{"compound": "diamond-cubic Ge", "space_group": "Fd-3m", "system": "I on Ge's site, charge +1", "method": "HSE06", "remark": "rough, as its electronic state depends on the k-points", "distance from I to Ge (the 4 nearest Ge) [Å]": 2.86}